DFT results

Within DFT (PBEsol), Ca2Mo2C3 [C2/m] is found to have an energy of formation of 0.00 eV per atom. Within DFT (r2SCAN), VPd3 [P63/mmc] is found to have an energy of formation of -0.28 eV per atom.